DFT results

| Crystal | Symmetry | Theory | Remark | Energy per atom referenced to the I-4-ordered phase with 100% unlike pairs [meV per atom] |
|---|---|---|---|---|
| AgAlGeO4 | #5 | DFT-r2SCAN | - | 20.89 |
| BeNaAgSiSe4 | #5 | HSE12s | doubtful: it includes the strain energy of another functional's geometry | 36.13 |